SrGdBi3 (space group Pnna) by PBE+U → lattice constant a 15.80 Å, lattice constant b 6.622 Å, lattice constant c 6.456 Å
GeSi₆ (space group R3m), +4.5% shear deformation between [112̄0] and [11̄00] by GGA-PBE → mean distance to the nearest neighbour 2.362 Å, shortest distance from Ge to its first shell of neighbours 2.377 Å, longest distance from Ge to its first shell of neighbours 2.425 Å